formula  symmetry  method  ħω_p (Drude) [eV]
monoclinic Hf$_2$Te  C2/m  r2SCAN+rVV10, from the optical spectrum  2.19